hexagonal indium gallium sulfide InGaS2 in P-6m2, neutral vacancy on the Ga sublattice (V(Ga)), calculated in a cell of 32 atoms by PBE+D3(BJ) (remark: doubtful: the moment doesn't fit the electron count, so bands are partly filled on this k-mesh) -> net magnetic moment of the simulation cell (spin only) 0.888 Bohr magnetons, maximum spin magnetic moment on a single atom 0.066 Bohr magnetons
SnSi7C8 in R3m, B substituting for C (site 7 of 8), 3.12% B by DFT-PBE (remark: doubtful) -> net magnetic moment of the simulation cell (spin only) 0.249 Bohr magnetons, maximum spin magnetic moment on a single atom 0.035 Bohr magnetons
MgCdZn4O6 in P3m1, neutral Zn vacancy (site 2 of 4), 36-atom cell by DFT-PBE (remark: doubtful: the moment doesn't fit the electron count, so bands are partly filled on this k-mesh) -> net magnetic moment of the simulation cell (spin only) 1.535 Bohr magnetons, maximum spin magnetic moment on a single atom 0.298 Bohr magnetons
orthorhombic GeO8SiTi2 in Immm, Ta-for-Ti substitution (Ta(Ti)), 1/6 substitution by DFT-PBEsol (remark: doubtful) -> net magnetic moment of the simulation cell (spin only) 0.434 Bohr magnetons, maximum spin magnetic moment on a single atom 0.088 Bohr magnetons
GeBrI in P3m1, neutral Br vacancy, 27-atom cell by DFT (r2SCAN) -> net magnetic moment of the simulation cell (spin only) 1 Bohr magnetons, maximum spin magnetic moment on a single atom 0.106 Bohr magnetons
orthorhombic cesium calcium chloride (CsCaCl3) in Cmmm, Bi-for-Ca substitution (Bi(Ca)), (110) biaxial strain ε∥ = -1.5% (ordered-cell indexing), 1 of 6 sublattice sites by DFT-PBE -> net magnetic moment of the simulation cell (spin only) 1 Bohr magnetons, maximum spin magnetic moment on a single atom 0.279 Bohr magnetons
tetragonal Ba3GeO5 in I4/mcm, neutral vacancy on the Ba sublattice (V(Ba)) (8-fold site), calculated in a cell of 36 atoms by DFT (r2SCAN) (remark: doubtful) -> net magnetic moment of the simulation cell (spin only) 2 Bohr magnetons
trigonal Mo3S4Te4W in P3m1, P-for-S substitution (P(S)) (site 3 of 4), 1/16 substitution by DFT (r2SCAN) (remark: doubtful) -> net magnetic moment of the simulation cell (spin only) 0.211 Bohr magnetons, maximum spin magnetic moment on a single atom 0.031 Bohr magnetons
NaNO2 in Imm2, neutral O vacancy, 32-atom cell by DFT-PBEsol -> net magnetic moment of the simulation cell (spin only) 2 Bohr magnetons, maximum spin magnetic moment on a single atom 0.527 Bohr magnetons
antimony telluride (Sb2Te3), neutral vacancy on the Te sublattice (V(Te)) (6-fold site) in a sheet, in-plane strain εxx = εyy = -2%, 45 atoms per cell by DFT-PBE (remark: doubtful) -> net magnetic moment of the simulation cell (spin only) 0.500 Bohr magnetons, maximum spin magnetic moment on a single atom 0.031 Bohr magnetons
trigonal As5Ga6P in P3m1, neutral vacancy on the As sublattice (V(As)) (site 3 of 5), calculated in a cell of 36 atoms by PBEsol+D3(BJ) (remark: doubtful) -> net magnetic moment of the simulation cell (spin only) 0.003 Bohr magnetons, maximum spin magnetic moment on a single atom 0.000 Bohr magnetons
trigonal Cd2SSe in P3m1, Sb-for-Se substitution (Sb(Se)) (site 1 of 3), 1/9 substitution by DFT (r2SCAN) (remark: doubtful: the moment doesn't fit the electron count, so bands are partly filled on this k-mesh) -> net magnetic moment of the simulation cell (spin only) 0.556 Bohr magnetons, maximum spin magnetic moment on a single atom 0.136 Bohr magnetons
rhombohedral SeTeZn2 in R3m, Sb-for-Zn substitution (Sb(Zn)) (next to 1 Se and 3 Te), 1/14 substitution by DFT (r2SCAN) -> net magnetic moment of the simulation cell (spin only) 0.926 Bohr magnetons, maximum spin magnetic moment on a single atom 0.222 Bohr magnetons
InGaO3 in R3c, W substituting for In, 1 in 8 by DFT-PBEsol (remark: doubtful: the moment doesn't fit the electron count, so bands are partly filled on this k-mesh) -> net magnetic moment of the simulation cell (spin only) 2.482 Bohr magnetons, maximum spin magnetic moment on a single atom 1.003 Bohr magnetons
cuprostibite (dicopper antimonide), Fe-for-Cu substitution (Fe(Cu)) (12-fold site), 1/16 substitution by DFT (r2SCAN) (remark: doubtful) -> net magnetic moment of the simulation cell (spin only) 2.518 Bohr magnetons
monoclinic Ge5N8Si in Pm, neutral vacancy on the N sublattice (V(N)) (site 4 of 8), calculated in a cell of 28 atoms by DFT-PBEsol (remark: doubtful: the moment doesn't fit the electron count, so bands are partly filled on this k-mesh) -> net magnetic moment of the simulation cell (spin only) 0.510 Bohr magnetons, maximum spin magnetic moment on a single atom 0.078 Bohr magnetons
trigonal gallium aluminum nitride GaAl2N3 in P3m1, C-for-N substitution (C(N)) (site 2 of 6), with 16.7% carbon by DFT-PBEsol (remark: doubtful) -> net magnetic moment of the simulation cell (spin only) 0.210 Bohr magnetons, maximum spin magnetic moment on a single atom 0.120 Bohr magnetons
YAlO3 in Imma, Ti substituting for Y, 1 in 8 by AM05 -> net magnetic moment of the simulation cell (spin only) 1 Bohr magnetons, maximum spin magnetic moment on a single atom 0.934 Bohr magnetons
orthorhombic potassium niobate (KNbO3) in Amm2, neutral vacancy on the Nb sublattice (V(Nb)), calculated in a cell of 30 atoms by DFT-PBE -> net magnetic moment of the simulation cell (spin only) 1 Bohr magnetons, maximum spin magnetic moment on a single atom 0.340 Bohr magnetons
ReO3-type tungsten trioxide, neutral vacancy on the O sublattice (V(O)), calculated in a cell of 32 atoms by DFT-PBE (remark: doubtful: the moment doesn't fit the electron count, so bands are partly filled on this k-mesh) -> net magnetic moment of the simulation cell (spin only) 0.665 Bohr magnetons, maximum spin magnetic moment on a single atom 0.135 Bohr magnetons
trigonal tin germanide SnGe in P3m1, In-for-Sn substitution (In(Sn)) (site 2 of 4), biaxial ε∥ = +1% on (0001), 6.25% In by DFT (r2SCAN) (remark: doubtful) -> net magnetic moment of the simulation cell (spin only) 0.000 Bohr magnetons, maximum spin magnetic moment on a single atom 0.000 Bohr magnetons
α-AlF3 in R-3c, neutral F vacancy, 32-atom cell by DFT-PBEsol -> net magnetic moment of the simulation cell (spin only) 1 Bohr magnetons, maximum spin magnetic moment on a single atom 0.100 Bohr magnetons
monoclinic GeN8Si5 in Pm, neutral vacancy on the N sublattice (V(N)) (site 7 of 8), calculated in a cell of 42 atoms by DFT-PBE (remark: doubtful: the moment doesn't fit the electron count, so bands are partly filled on this k-mesh) -> net magnetic moment of the simulation cell (spin only) 0.556 Bohr magnetons, maximum spin magnetic moment on a single atom 0.037 Bohr magnetons
β-MgCl2 in P-3m1, neutral Mg vacancy, under +1% of biaxial strain in the (0001) plane, 27-atom cell by PBEsol+D3(BJ) -> net magnetic moment of the simulation cell (spin only) 1.992 Bohr magnetons, maximum spin magnetic moment on a single atom 0.220 Bohr magnetons
tetragonal zinc indium sulfide (ZnIn2S4) in I-4, Sn-for-In substitution (Sn(In)) (site 1 of 2), with 10% tin by DFT (r2SCAN) -> net magnetic moment of the simulation cell (spin only) 0.997 Bohr magnetons, maximum spin magnetic moment on a single atom 0.182 Bohr magnetons
monoclinic AlAs2Ga4P3 in Cm, neutral vacancy on the P sublattice (V(P)) (next to 2 Al and 2 Ga), calculated in a cell of 30 atoms by DFT-PBE (remark: doubtful: the moment doesn't fit the electron count, so bands are partly filled on this k-mesh) -> net magnetic moment of the simulation cell (spin only) 0.771 Bohr magnetons, maximum spin magnetic moment on a single atom 0.063 Bohr magnetons
tetragonal barium zirconium tin oxide Ba2ZrSnO6 in P4/mmm, neutral F interstitial defect (F(i)), calculated in a cell of 30 atoms by DFT-PBE -> net magnetic moment of the simulation cell (spin only) 1 Bohr magnetons, maximum spin magnetic moment on a single atom 0.327 Bohr magnetons
trigonal MoS2Se2W in P3m1, In-for-Mo substitution (In(Mo)), 1/4 substitution by PBE+D3(BJ) (remark: doubtful: the moment doesn't fit the electron count, so bands are partly filled on this k-mesh) -> net magnetic moment of the simulation cell (spin only) 1.185 Bohr magnetons, maximum spin magnetic moment on a single atom 0.156 Bohr magnetons
Ge3Si3N8 in P-6, O substituting for N (next to 3 Ge), 6.25% O by DFT-PBE (remark: doubtful) -> net magnetic moment of the simulation cell (spin only) 0.331 Bohr magnetons, maximum spin magnetic moment on a single atom 0.035 Bohr magnetons
trigonal MoSTe in P-3m1, neutral antisite Te on the Mo sublattice (Te(Mo)), (0001) biaxial strain ε = +3% (indexed on the ordered crystal's axes), 24 atoms per cell by AM05 (remark: doubtful) -> net magnetic moment of the simulation cell (spin only) 0.240 Bohr magnetons, maximum spin magnetic moment on a single atom 0.043 Bohr magnetons
β-silicon nitride in P63/m, neutral vacancy on the N sublattice (V(N)) (site 1 of 2), calculated in a cell of 42 atoms by optB88-vdW -> net magnetic moment of the simulation cell (spin only) 1 Bohr magnetons, maximum spin magnetic moment on a single atom 0.203 Bohr magnetons
trigonal rubidium zinc nickel chloride Rb2ZnNiCl6 in P-3, neutral vacancy on the Cl sublattice (V(Cl)), calculated in a cell of 30 atoms by DFT (r2SCAN) -> net magnetic moment of the simulation cell (spin only) 5 Bohr magnetons, maximum spin magnetic moment on a single atom 1.539 Bohr magnetons